Si(110) with a single fluorine atom chemisorbed on each first-layer silicon atom, etch step (*Si)(*SiF)SiF2 + H(g) → (*SiF)SiHF2 + *Si• (H• breaking the Si-Si back bond; once the site has reacted with 1 F2), 1.25 nm² cell by RPBE//r²SCAN+rVV10 (remark: not checked against measurements) -> reaction energy (from the separated reactants to the product) -2.29 eV
ordered Hf0.5Zr0.5O2 (Pc), C_O, on the O site with 1 Hf + 2 Zr neighbours at a mean 2.11 Å, net spin 0 μB at charge 0 and 1 μB at charge -1, in a metastable form at charge -1 by DD-r²SCAN (remark: one charge is never the lowest (negative U); a lower electronic state was found; one vibration describes it poorly; from an extrapolated curve; such values missed their lab check) -> Huang Rhys factor (charge -1, from the geometry of charge 0) 89
protonolysis reaction TaCl4I(g) + HI(g) → TaCl3I2(g) + HCl(g) by CCSD(T)//ωB97X-D3(BJ) (remark: the same calculation in ωB97M-V missed its lab check on transition metals' reaction enthalpies) -> reaction enthalpy at 298 K 7.0 kJ/mol
amorphous GaZnO_x (Ga/Zn = 1/1), O atom (bonded to 1 Ga and 2 Zn; to 1 Ga and 3 Zn without the defect; 2.42 Å from the defect) at interstitial H (charge -1; as a hydroxyl; nearest metals Zn at 2.3 Å, Zn at 2.4 Å, Ga at 2.6 Å, Zn at 2.9 Å and Ga at 2.9 Å) by HSE06 on r²SCAN geometries (remark: such values missed their lab check; a learned potential made the glass; metals trap two of the electrons; includes a lasting rearrangement of the glass) -> quadrupole coupling C_Q of ¹⁷O 5.67 MHz
baddeleyite (ZrO2), N_O, on the O site with 3 Zr neighbours at a mean 2.09 Å, net spin 1 μB at charge +4 and 0 μB at charge +3, in a metastable form at charge +4 by r²SCAN + one-dimensional multiphonon theory with HSE06 coupling (remark: it has rearranged away from the named sites; one charge is never the lowest (negative U); the spin is unsure; other routes probably dominate; such values missed their lab check badly, and real capture can be far faster) -> direct multiphonon capture cross-section at 300 K (electron capture at charge +4) 4.7e-24 cm²
SiO2 (amorphous, 4.1 surface OH per nm²), O atom (in C12H28HfO4; bonded to C and Hf; O-C 1.41 Å, O-Hf 1.93 Å; one of 2 alike) of reacted Hf(OiPr)4 (split into C9H21HfO3 (on O) and C3H7O (on Si)), coverage 0.34 per nm² by r²SCAN on r²SCAN+rVV10 geometries (remark: one small patch, and a learned potential made the glass; the surface is metastable, as it has a lower form; other products may be lower) -> Bader charge of O (ground state) -1.22 e, Bader charge of O (with the core hole, counting its charge) -0.70 e, adsorbate's gain of Bader electrons with the core hole (which overstates the charge transfer) 0.10, range of the initial-state O 1s shifts over the like atoms (highest less lowest) 0.06 eV
amorphous In-Ga-Zn oxide (In:Ga:Zn = 3:2:1), O atom (bonded to 2 In, 1 Ga and 1 Zn; 2.87 Å from the defect) at an O vacancy holding one H (charge +1; as H on metal; the missing O was bonded to 2 In, 1 Ga and 1 Zn; nearest metals In at 2.0 Å, In at 2.1 Å, Ga at 2.7 Å, Zn at 2.9 Å and Zn at 3.0 Å) by LAK on r²SCAN geometries (remark: such values missed their lab check; a learned potential made the glass) -> quadrupole coupling C_Q of ¹⁷O -2.12 MHz
gas-phase abstraction by H from Ir(N,N'-dimethylacetamidinate)(CO)2, giving Ir(CH3NC(CH3)NCH2)(CO)2 + H2, Me-amd: N,N'-dimethylacetamidinate by ωB97X-D3(BJ) -> reaction entropy at 298 K and 1 bar 1.7 J/(mol K), zero-point contribution to the reaction enthalpy -5.5 kJ/mol
4H-SiC (P63mc), As on Si's site next to Cl on C's site, on the hexagonal site of Si and the quasi-cubic site of C, net spin 1 μB at charge +3 and 0 μB at charge +2 by HISS (remark: the pair isn't bound at some charges; other motions may carry the capture; such barriers missed their lab check, and real ones can be far lower) -> Marcus capture barrier (electron capture at charge +3) 1.58 eV
polar orthorhombic (Pca21) Hf0.5Zr0.5O2 with Gd on 6.25% of the cation sites, Si on 3.12% of the cation sites and compensating vacancies on 1.56% of the O sites, stress-free, one quasi-random Zr15Hf14Gd2SiO63 cell by DFT-r2SCAN (remark: not checked against measurements) -> Hill bulk modulus 195 GPa, Hill shear modulus 91 GPa
O4 Si1 Zr1 (I41/amd), P_Si-v_O, charge 0, spin 1/2, about Cs symmetry, nucleus: Zr with 7 O at 2.12 to 2.28 Å, 3.67 Å from the atom with the most spin by PBEsol on HSE06 geometries (remark: hardly checked against measurements for such a metal; the orbital term is left out, and may be large; the isotropic part lacks core polarization) -> axial ⁹¹Zr hyperfine coupling b (A∥ = a + 2b) 7.52 MHz
C2 Si1 Ti3 (P63/mmc), In diffusion by exchange with a vacancy, on Si's site, paired with a vacancy of Si by DFT-r2SCAN -> Bader charge of In (at the transition state) -0.86 e, magnetic moment of In (at the transition state) 0 μB, relaxation volume (at the transition state) 10.0 Å³, shortest In-Ti distance (at the transition state) 2.58 Å, shortest In-Si distance (at the transition state) 2.58 Å, shortest In-C distance (at the transition state) 3.26 Å
gaseous LaH(NMe2)2, name: bis(dimethylamido)hydridolanthanum by binary-encounter-Bethe (BEB) theory on Hartree-Fock orbitals with an ωB97M-V threshold (remark: not checked against measurements) -> electron-impact ionization rate coefficient (Maxwellian electrons, kT = 2 eV) 1.2e-15 m³/s, electron-impact ionization rate coefficient (Maxwellian electrons, kT = 3 eV) 7.3e-15 m³/s, electron-impact ionization rate coefficient (Maxwellian electrons, kT = 5 eV) 3.7e-14 m³/s, electron-impact ionization rate coefficient (Maxwellian electrons, kT = 10 eV) 1.7e-13 m³/s
amorphous In-Ga-Zn-O (In:Ga:Zn = 10:1:1), O atom (bonded to 3 In and 1 Ga; 3.39 Å from the defect) at an O vacancy holding one H (charge -1; as H on metal; the missing O was bonded to 4 In; nearest metals In at 2.0 Å, In at 2.0 Å, In at 2.5 Å, In at 2.5 Å and Zn at 3.4 Å) by DFT-r2SCAN (remark: not checked against measurements; a learned potential made the glass; it may ionize in a larger cell; metals trap two of the electrons, and in HSE06 such forms are almost never as stable as charge +1; without the cell's charged background, about 0.2 eV higher per unit of positive charge; with the core hole its sign may differ) -> initial-state O 1s binding-energy shift (relative to its element's mean in the defect-free film) -0.24 eV, initial-state O 1s binding-energy shift (relative to the same atom without the defect) -0.02 eV
AlI3 on Al/Co-terminated CoAl(110) in the presence of preadsorbed chlorine (6.6 × 10¹⁴ atoms/cm²), 0.91 nm² cell by RPBE//rev-vdW-DF2 (remark: the same calculation in rev-vdW-DF2 missed its lab check on clean surfaces; the layer rearranges into a higher form than its reference, and a lower one may exist) -> adsorption energy (negative if bound) 0.30 eV
Al3GaP4 (#215), Bi at the Al position, ordered alloy, chemical potentials referenced to the elemental phases by rev-vdW-DF2 with HSE06 band edges (remark: not checked against measurements) -> formation energy with Fermi level in mid gap 3.19 eV, most stable charge with Fermi level in mid gap 1 e
bare β-Si3N4(0001), surface N atom (bonded to 2 Si, and to Ta of the adsorbate; 0.1 Å below the adsorbate-free surface's top heavy atom) beside reacted Ta(NMe2)5 (split into C8H23N4Ta (on N and Si), H (on N) and C2H6N (on Si)), coverage 0.67 per nm² by PBEsol ΔSCF on r²SCAN+rVV10 geometries (remark: its lab check passed, but had no case like this; the surface is metastable, as it has a lower form; other products may be lower) -> core-level N 1s binding energy (from the vacuum level of the adsorbate-free surface, calibrated to one measured line) 402.27 eV, core-level N 1s binding-energy shift (relative to the substrate's own line) -0.54 eV
nucleophilic cleavage of the Si–O bond in Si(OH)F2-OH by aqueous F⁻, 3 further explicit waters, etchant at 1 mol/L, an alternative to the lowest path found, associative path by ωB97M-V/SMD//B3LYP-D4 (remark: this method missed its lab check) -> Gibbs energy barrier at 25 °C (largest rise from the reactants or any minimum reached first) 91.8 kJ/mol
bare W(100) slab, one impact of a neutral 25 eV He atom, incident along the normal, on a line that passes 1.45 Å from W at the top and 1.70 Å from W at the top, slab at 0 K, depths below the host's highest atom, negative above it by r²SCAN molecular dynamics (remark: one trajectory, not a mean) -> kinetic energy of the slab (at 0.4 fs) 0.00 eV, kinetic energy of the slab (at 2.3 fs) 0.00 eV, kinetic energy of the slab (at 4.1 fs) 0.00 eV, kinetic energy of the slab (at 6 fs) 0.00 eV, kinetic energy of the slab (at 8 fs) 0.00 eV, kinetic energy of the slab (at 10.1 fs) 0.03 eV
SiO2/4H-SiC(1-100) interface with one nearby Si atom replaced by C, 0.3 Å into the amorphous SiO2 from interface 1, at a site bonded to 1 C + 3 O by DFT-r2SCAN (remark: one site in one model; one charge is only metastable; involves a charge that breaks a bond of the interface's own; the same calculation in HSE06 missed its lab check) -> transition level above valence band of 4H-SiC (0/-1) 3.23 eV
one rhenium atom on an unsupported 1H-WS2 monolayer with two neighbouring columns of sulfur removed by RPBE on r²SCAN+rVV10 geometries (remark: the same calculation in r2SCAN+rVV10 missed its lab check) -> energy relative to the free atom (at the transition state for passing through) -2.29 eV, energy relative to an adatom on the pristine sheet (at the transition state for passing through) -1.85 eV
reaction Ti(CH3)2Cp2* → Ti(CH2)(CH3)Cp2* + H* on Si-terminated C54-TiSi2(111) precovered with 8.8 Si per nm², 1.82 nm² cell by harmonic transition-state theory on RPBE//rev-vdW-DF2 (remark: the search may have missed a lower arrangement of the layer; only an estimate, as no saddle converged; may be too fast, as any rise to the separated fragments isn't counted) -> log10 of the reaction probability per collision from the gas (300 °C) -14.8
Zn2SnO4 (P4122) with Mo on 25% of the Sn sites (3.1×10²¹ cm⁻³), periodic array of neutral dopants, at the undoped r2SCAN lattice, no spin-orbit coupling by HSE06 on r²SCAN geometries (remark: not checked against measurements) -> mean energy of the minority-spin Mo d level in the conduction band (above the valence band edge) 5.33 eV, bottom of the minority-spin Mo d level in the conduction band (above the valence band edge) 4.66 eV, top of the minority-spin Mo d level in the conduction band (above the valence band edge) 5.75 eV, filling of the minority-spin Mo d level in the conduction band 0.0 %, share on Mo of the minority-spin Mo d level in the conduction band 70 %
the reaction SiHBr3* → SiBr3* + H* on Si-terminated Mo5Si3(110) by RPBE//rev-vdW-DF2 (remark: the saddle is mainly another motion than the bond's breaking) -> energy of the transition state relative to the gas-phase reactant 0.52 eV
sublimation 1/2 In2(C12H26N2O2)2(Me)2(s) → InC13H29N2O2(g) (C12H26N2O2 has SMILES CN(C)CCN(CC(C)(C)[O-])CC(C)(C)[O-]), molecular crystal, space group P21/c, 2 formula units per primitive cell, hypothetical packing copied from the Al analogue by r²SCAN+rVV10//rev-vdW-DF2 (remark: the same calculation in rev-vdW-DF2 missed its lab check on differences between like compounds) -> static sublimation energy (no vibrations) 163.1 kJ/mol, sublimation enthalpy at 298 K (estimated as the static energy minus 2RT) 158.1 kJ/mol
surface Ru(PF3)2 splitting into Ru(PF3) and PF3, all adsorbed, on Ru/Si-terminated CsCl-type RuSi(110) precovered with 14.4 Si per nm², 0.97 nm² cell by rev-vdW-DF2 (remark: this method missed its lab check on clean surfaces' barriers; the barrier may be too high, as the path starts above the reactants' lowest state; the surface itself rearranges; the clean surface was searched harder than the layer; it binds differently on the clean surface; the clean surface's value is doubtful) -> energy of the transition state less that on the clean surface, both relative to the gas -0.75 eV
a Ge dangling bond (backed by two O and one Ge) near the interface of GeO2 on Ge(001) (model 2), 1.1 Å into the amorphous GeO2 from interface 1, total charge 0, reaction: Ge-H → bare Ge + H on a nearby anion by DFT-HSE06 (remark: one path at one site in one model; an end point may not be fully relaxed; not checked against measurements) -> forward barrier 1.12 eV
hafnium adatom on zinc (0001) by r²SCAN+rVV10 (remark: this method missed its lab check on metal adatoms) -> adsorption energy from the free atom (negative if bound) -3.700 eV
rutile GeO2 (P42/mnm), Pd migration by the interstitial mechanism, path: the lowest for long-range travel along one line, charge +2 by DFT-r2SCAN (remark: not checked against measurements) -> migration barrier at a hydrostatic volume change of -1.5% 0.912 eV, migration barrier at a hydrostatic volume change of +1.5% 0.898 eV, migration barrier at -2% biaxial strain in the (001) plane 0.940 eV, migration barrier at +2% biaxial strain in the (001) plane 0.796 eV, migration barrier at -1% strain under uniaxial stress along [100] in the most favourable orientation 0.972 eV, migration barrier at +1% strain under uniaxial stress along [100] in the most favourable orientation 0.951 eV
amorphous In-Ga-Zn-O (In:Ga:Zn = 5:1:3), O atom (bonded to 3 In; 3.51 Å from the defect) at an O vacancy with one H 2.4 Å away (charge -1; as H on metal; the missing O was bonded to 2 In, 1 Ga and 1 Zn; the metals nearest to the vacant site are In at 1.5 Å, In at 1.8 Å, Zn at 2.6 Å, Ga at 2.9 Å and Zn at 3.7 Å) by DFT-r2SCAN (remark: not checked against measurements; a learned potential made the glass; it may ionize in a larger cell; metals trap two of the electrons, and in HSE06 such forms are almost never as stable as charge +1; without the cell's charged background, about 0.2 eV higher per unit of positive charge; with the core hole its sign may differ) -> initial-state O 1s binding-energy shift (relative to its element's mean in the defect-free film) -0.80 eV, initial-state O 1s binding-energy shift (relative to the same atom without the defect) -0.19 eV
individual Cu adatom at the Zr(0001) B-step with triangular microfacets by transition-state theory on RPBE with PBEsol's prefactor (remark: the same calculation in r2SCAN+rVV10 missed its lab check on barriers; the program warned about an electronic state; the slab's magnetism may be an artefact; the prefactor is assumed, and may be tenfold off) -> rate per path of descending the step by exchange (25 °C) 760000 s⁻¹, rate per path of descending the step by exchange (100 °C) 1.5e+07 s⁻¹, rate per path of descending the step by exchange (250 °C) 4.2e+08 s⁻¹, rate per path of descending the step by exchange (400 °C) 2.7e+09 s⁻¹
GaSb (F-43m) at 6.25% C occupancy of the Sb site (1.1×10²¹ C atoms per cm³), periodic array of neutral dopants, at the undoped r2SCAN+rVV10 lattice, no spin-orbit coupling by TASK on r²SCAN geometries (remark: not checked against measurements) -> shift on doping of the lowest level into which the conduction band edge splits -0.479 eV, spectral weight of the lowest level into which the conduction band edge splits 80 %, shift on doping of the second-lowest level into which the conduction band edge splits 1.546 eV, spectral weight of the second-lowest level into which the conduction band edge splits 11 %